formula & symmetry & case & method & remark & result \\
\hline
α-aluminum(III) oxide & R$\bar{3}$c & substitutional tantalum impurity at the aluminum site, N↑ − N↓ equivalent to 0 μB at q = +2 and 1 μB at q = +1 & DD-r2SCAN & - & mass-weighted lattice relaxation ΔQ between the +2 and +1 charge states 1.21 amu^½ Å; max. atomic displacement, +2/+1 0.11 Å \\
vacancy on the Ga site near the interface of Al$_{2}$O$_{3}$ and In$_{0.5}$Ga$_{0.5}$As (110) & - & 9.1 Å deep in In$_{0.5}$Ga$_{0.5}$As at the lower interface 2, In$_{0.5}$Ga$_{0.5}$As(110)/Al$_{2}$O$_{3}$, 4 As neighbours & HSE06 hybrid DFT & one site in one model; one charge is only metastable; the defect moves or rebonds away from this site; this method missed its lab check; includes rebonding & 1D configuration coordinate offset ΔQ, charge states +3/+1 33.0 amu^½ Å \\
elemental silicon (Si) & - & defect pair of a substitutional aluminum impurity and a substitutional aluminum impurity, N↑ − N↓ equivalent to 1 μB at q = -1 and 0 μB at q = -2 & HSE06 hybrid DFT & the pair isn't bound at some charges & mass-weighted lattice relaxation ΔQ between the -1 and -2 charge states 1.32 amu^½ Å; max. atomic displacement, -1/-2 0.09 Å \\
bixbyite In2O3 & Ia-3 & Zn on In's site next to interstitial H, on the In site with 6 O neighbours at a mean 2.19 Å, net spin 1 μB at charge +1 and 0 μB at charge 0, in a metastable form at charge 0 & HSE06 hybrid DFT & - & mass-weighted lattice relaxation ΔQ between the +1 and 0 charge states 3.14 amu^½ Å; max. atomic displacement, +1/0 0.26 Å \\
β-trisilicon tetranitride & - & defect pair of a substitutional carbon impurity at the silicon site and a substitutional carbon impurity at the silicon site, net spin moment: 1 μB for charge +1, 0 μB for charge 0, metastable defect configuration for charge +1 & DD-r2SCAN & the pair isn't bound at some charges & mass-weighted lattice relaxation ΔQ between the +1 and 0 charge states 1.17 amu^½ Å; max. atomic displacement, +1/0 0.13 Å \\
4H-carborundum & - & defect pair of a fluorine interstitial and a substitutional chlorine impurity at the carbon site, h configuration on the C sublattice, M(q = 0) = 0 μ_B, M(q = -1) = 1 μ_B, with the q = 0 state metastable & DD-r2SCAN & - & mass-weighted lattice relaxation ΔQ between the 0 and -1 charge states 1.62 amu^½ Å; max. atomic displacement, 0/-1 0.26 Å \\
m-hafnium(IV) oxide & - & defect pair of an oxygen vacancy and a substitutional strontium impurity at the hafnium site, O site surrounded by 3 Hf atoms averaging 2.08 Å away, m$_{tot}$(q = -1) = 1 μB, m$_{tot}$(q = -2) = 0 μB & HISS & - & mass-weighted lattice relaxation ΔQ between the -1 and -2 charge states 3.02 amu^½ Å; max. atomic displacement, -1/-2 0.17 Å \\
V_O near the a-Y$_{2}$O$_{3}$/a-SiO$_{2}$ interface & - & within a-SiO$_{2}$, 4.3 Å beyond interface 1, first shell of 2 Si & HSE06 hybrid DFT & one site in one model; a metastable level; not converged with the cell's size; this method missed its lab check; includes rebonding & 1D configuration coordinate offset ΔQ, charge states +2/+1 7.5 amu^½ Å \\